An O atom (of a hydroxyl; neighbours In at 2.16 Å (which has 5 O), In at 2.36 Å (7 O), In at 2.47 Å (6 O); H at 0.979 Å; 0.98 Å from the defect) at interstitial H (charge +1; as a hydroxyl; nearest metals In at 2.7 Å, In at 2.7 Å, In at 2.8 Å, In at 2.9 Å and In at 3.0 Å) in non-crystalline In-Ga oxide of metal composition In:Ga = 3:1 was studied in r²SCAN (remark: such values missed their lab check; a learned potential made the glass; includes a lasting rearrangement of the glass), where its ¹⁷O quadrupole coupling C_Q (eQV_zz/h) equals -5.49 MHz and its ηQ equals 0.61.

Within RPBE ΔSCF on r2SCAN+rVV10 geometries, a surface Cu atom (bonded to 9 Cu, and to F of the adsorbate; 0.1 Å above the adsorbate-free surface's top heavy atom; one of 7 alike) beside the adsorbed product of the step MoF6 → MoF5* + F* on uncovered (111) face of copper (coverage = 1.14/nm2) (remark: its lab check passed, but had no case like this; may be in another magnetic state; the product may have lower forms) is found to have an EB(Cu 2p3/2) (EF = 0, calibrated to one experimental line) of 932.13 eV and a Cu 2p3/2 BE shift from the substrate signal of -0.68 eV.

Within r2SCAN+rVV10, cation-anion co-doped m-Hf0.5Zr0.5O2 (P21/c), Sc on 6.25% of cation sites, H on 3.12% of anion sites (σ = 0, single SQS configuration, Hf15Zr15Sc2O62H2) (remark: not checked against measurements) is found to have a min(apc, bpc, cpc) of 5.116 Å, an intermediate pseudocubic lattice parameter of 5.189 Å and a longest pseudocubic lattice constant of 5.283 Å.

a freestanding (011)-oriented nonpolar Pbcn Hf0.5Zr0.5O2 thin film with a thickness of 8 cation layers (indexed with a = 4.9 Å, b = 5.7 Å, c = 5.2 Å, alternating Hf/Zr layers, coverage of 2 H2O per 38 Å² surface cell on each side) was studied in LDA on r2SCAN+rVV10 geometries (remark: not checked against measurements; it may have no barrier to the lower form; only metastable), where its E − E_ref (ref.: bulk monoclinic P21/c with isolated H2O at 0 K) equals 256.3 meV per cation.

Within harmonic transition-state theory on RPBE//rev-vdW-DF2, the reaction Ru(dmbd)(CO)3* + O* → Ru(CH3C(CH2)C(CH2)CH2)(CO)3* + OH* on Ru(10-15) (dmbd: 2,3-dimethylbutadiene) is found to have a log10(kf/s⁻¹) at 200 °C, per site at unit coverages of -5.6, a log10(kf/s⁻¹) at 300 °C, per site at unit coverages of -2.4, a log10(kf/s⁻¹) at 400 °C, per site at unit coverages of -0.1 and a log10 of the reverse rate coefficient in s⁻¹ per surface site at 300 °C, for unit coverages of the reacting species of 1.7.

Within PBEsol on HSE06 geometries, Ga-site Co (CoGa) in zinc-blende GaAs (No. 216) (charge -1, spin 3/2, about Td symmetry, nucleus: As with 1 Co at 2.42 Å and 3 Ga at 2.43 Å, 2.42 Å from the atom with the most spin, mean of 4 alike) (remark: the isotropic part lacks core polarization; in a test radical the isotropic part was over 25% off the all-electron value) is found to have a Fermi contact hyperfine constant of ⁷⁵As of 45.6 MHz and a ⁷⁵As anisotropic HFCC (A∥ − A_iso)/2 of 6.24 MHz.

Within DD-r2SCAN, the N-Zn pair (NO–ZnGa) in InGaZnO4 (No. 10) (with an ordered cation distribution, O site with local environment 2 Ga + 2 Zn, mean neighbour distance 1.99 Å, net spin moment 2 μB when the charge is 0 and 1 μB when it is -1, in a metastable geometry when it is -1) (remark: one charge is never the lowest (negative U); the pair isn't bound at some charges) is found to have an offset ΔQ of the potential energy curve minima for charge states 0 and -1 of 2.30 amu^½ Å and a maximum ionic displacement between the 0 and -1 charge states of 0.13 Å.

the gas-phase protolysis Nb(CH3)3Cl2 + HCOOH → Nb(HCOO)(CH3)2Cl2 + CH4 was studied in PW6B95-D3(BJ)//ωB97X-D3(BJ) (remark: the same calculation in ωB97M-V missed its lab check on activation energies), where its ΔH‡(298 K) relative to separated reactants on the singlet surface equals 11.4 kJ/mol.

the aqueous cleavage of the Si-O bond of Si(OH)2F-OSiH3 (a cluster model of SiO2) by HF (2 further explicit waters, etchant at 1 mol/L, associative path) was studied in LC-ωPBE-D3(BJ)/SMD//B3LYP-D4 (remark: this method missed its lab check), where its Gibbs energy ΔG of the post-reactive complex relative to the reactants at infinite separation (25 °C) equals 18.1 kJ/mol.

Within r2SCAN+rVV10, the reaction Si-H* + Pt(acac)2 → Si-Pt(acac)* + Hacac (ligand exchange on a hydrogen-ended surface) on Si(100)-(2×1), with one H on each dimer atom (1.18 nm² cell) (remark: not checked against measurements) is found to have a reactant adsorption energy (negative if bound) of -0.76 eV, a final-state energy with the by-product desorbed, referenced to the isolated reactants of -0.77 eV, a net energy change for adsorption plus surface reaction, starting from separated reactants and excluding product desorption of -0.91 eV and a ΔE for desorption of the volatile product of 0.14 eV.

Within RPBE, Cl on Se's site next to a vacancy of Se in 2H-WSe2 (P63/mmc) (2H polytype, at the measured lattice, charge -1, Cs symmetry) is found to have a ⟨d(Cl–W)⟩ over 3 W neighbors of the defect Cl of 2.445 Å.

The Hf-Hf pair (HfLa–HfLa) in A-La2O3 (charge -1, spin 1/2, about C1 symmetry, nucleus: O with 4 La at 2.32 to 2.39 Å, 4.5 Å from the atom with the most spin) was studied in r2SCAN on HSE06 geometries (remark: this charge is never the stable one; the cell is far too small for this state), where its quadrupolar coupling constant χ of oxygen-17 equals 0.77 MHz and its spin-up minus spin-down electron count in the atom's Voronoi cell equals 0.064 electrons.

A freestanding (101) thin film (t = 0.38 nm) of W2N (No. 141) (6-atomic-layer slab, W-terminated on both sides, each cut 0.94 Å above the next N/W layer) was studied in r²SCAN (remark: not checked against measurements), where its energy ΔE above the bulk crystalline phase (T = 0 K) equals 1.323 eV/atom and its (E − E_bulk)/A at 0 K (A the nominal surface area) equals 3.31 J/m2.

Within DD-r2SCAN, Al-site As (AsAl) in wurtzite AlN (No. 186) (spin-polarized, total moment 1 μB at charge state +1 and 0 μB at charge state 0) (remark: one charge is never the lowest (negative U); one vibration describes it poorly; other motions may carry the capture; such barriers missed their lab check, and real ones can be far lower) is found to have a Marcus barrier for electron capture in charge state +1 of 0.48 eV.

Within HSE, substitutional C at the Si site near the interface between SiO2 and the polar faces of 4H-SiC (a-SiO2/4H-SiC(000-1) C-face, interface 2, 5.2 Å into the a-SiO2, site bonded to 4 O) (remark: one site in one model; shallow levels aren't counted) is found to have a thermodynamically stable charge state over the entire 4H-SiC band gap of 0.00 e.

Within r2SCAN+rVV10, a free-standing (101) film of 8 cation layers cut from polar orthorhombic (Pca21) ZrO2 (polar axis c, with 1 HF taken up on each face per 37 Å² cell) (remark: not checked against measurements; it may have no barrier to the lower form; only metastable) is found to have a normalised mid-film polar displacement δ/δ_bulk along the bulk displacement direction of 48 %, an absolute in-plane polar displacement of the cations with respect to the anions at mid-film of 0.139 Å and a mid-film polar displacement δz (cations relative to anions, z toward the positive face) of 0.060 Å.

Mg-site Na (NaMg) in ordered Mg0.75Cd0.25Te (No. 215) (ordered phase of the alloy) was studied in HSE (remark: spin-orbit coupling matters here, and is left out; a lower state may be missing; the host's gap may be too narrow; not checked against measurements), where its (+1/-1) CTL above the VBM equals 0.38 eV and its (+1/-1) CTL below the CBM equals 2.37 eV.

the reaction Al(CH3CH(CH2)CH3)3* → Al(CH3CH(CH2)CH3)2* + CH3CH(CH2)CH3* on Al-terminated RuAl(100) precovered with 1.9 (EtCp) per nm² (surface cell area 1.61 nm²) was studied in r2SCAN+rVV10//rev-vdW-DF2 (remark: the same calculation in rev-vdW-DF2 missed its lab check on clean surfaces' barriers; counts from the reactant's rearranged layer; the top may be too high, as its layer is in a higher form than the reactant's; the search may have missed a lower arrangement of the layer; any barrier to entering the layer is left out), where its ETS − E(gas-phase reactant) equals 0.13 eV.

Within HSE06-D3(BJ)//r2SCAN+rVV10 with a ωB97M-V cluster correction, the reaction Zn-O-H* + AlMe3 → Zn-O-AlMe2* + CH4 (next cycle's ligand exchange; following O-H* + ZnMe2 → O-ZnMe* + CH4 and then O-ZnMe* + H2O → O-Zn(OH)* + CH4; the grafted Zn is bonded to one O and one OH of the surface) on α-cristobalite SiO2(101) with 4.9 single silanols per nm² (1.63 nm² cell) (remark: r2SCAN+rVV10 missed its lab check on barriers) is found to have an E_act (adsorbed reactants → TS) of 1.30 eV, a ΔE‡ relative to separated reactants of -0.55 eV and a reverse barrier from the adsorbed products of 1.49 eV.

An O atom (bonded to 1 In and 2 Ga at 1.84 to 2.14 Å) in amorphous In-Ga-Zn oxide (In:Ga:Zn = 2:3:1) (defect-free, quenched sample 8) was studied in r2SCAN with semicore states (remark: such values missed their lab check; a learned potential made the glass), where its ¹⁷O quadrupole coupling C_Q (eQV_zz/h) equals 5.43 MHz.

gaseous BCl2(hfac) (name: dichloro(hexafluoroacetylacetonato)borane) was studied in ωB97X-D3(BJ), where its zero point energy (ZPE) equals 2.076 eV.

Within ωB97X-D3(BJ), the transition state of the gas-phase ligand exchange Pt(acac)2 + SiH(CH3)3 → PtH(acac) + Si(CH3)3(OC(CH3)(CHC(CH3)(O))) (singlet path, step 2 of 2; acac: acetylacetonate) is found to have a Si-O bond distance (bond that forms during the reaction) of 1.84 Å and a bond order (Mayer) of the Si–O bond formed on going from reactants to products of 0.69.

an O-vacancy–H complex near the interface of HfO2 on SiO2 on Si(001) (model 2) (a-SiO2, 0.8 Å from interface 1 = upper Si(001) surface in contact with SiO2) was studied in TASK (remark: one site in one model; a metastable level in HSE06; the passivant doesn't stay bonded at the defect; includes a wider rearrangement of the stack; its depth differs with its charge; the same calculation in HSE06 missed its lab check), where its (0/-1) charge transition level above the Si VBM equals 0.24 eV.

Within HSE06 on r2SCAN geometries, an O atom (bonded to 3 In and 1 Ga; 2.94 Å from the defect) at an O vacancy with one H 2.6 Å away (charge -1; as H on metal; the missing O was bonded to 3 In and 1 Ga; the metals nearest to the vacant site are In at 1.7 Å, Ga at 2.2 Å, In at 2.2 Å, Ga at 2.5 Å and Ga at 3.5 Å) in non-crystalline In-Ga oxide of metal composition In:Ga = 2:1 (remark: such values missed their lab check; a learned potential made the glass; metals trap two of the electrons, and in HSE06 such forms are almost never as stable as charge +1) is found to have a ¹⁷O quadrupole coupling C_Q (eQV_zz/h) of 2.93 MHz.